{"compound": "K2Be2AsP", "space_group": "P-6m2, no. 187", "system": "neutral Be antisite on the As site, simulation box of 24 atoms", "method": "DFT (PBE)", "remark": "doubtful", "total magnetic moment per cell [μB]": 0.913, "largest atomic spin magnetic moment [μB]": 0.090}
{"compound": "Zr3Ge3N8", "space_group": "R3, no. 146", "system": "neutral missing N atom (next to 1 Ge and 2 Zr), simulation box of 28 atoms", "method": "DFT (PBE)", "total magnetic moment per cell [μB]": 1, "largest atomic spin magnetic moment [μB]": 0.104}
{"compound": "GaAlP2", "space_group": "Pmn2_1, no. 31", "system": "neutral missing Al atom, simulation box of 32 atoms", "method": "DFT (PBE)", "remark": "doubtful: the moment doesn't fit the electron count, so bands are partly filled on this k-mesh", "total magnetic moment per cell [μB]": 1.889, "largest atomic spin magnetic moment [μB]": 0.196}
{"compound": "Ga5PAs4", "space_group": "Cm", "system": "neutral As vacancy (site 1 of 4), 30-atom cell", "method": "DFT (r2SCAN)", "remark": "doubtful", "total magnetic moment per cell [μB]": 1.002, "largest atomic spin magnetic moment [μB]": 0.127}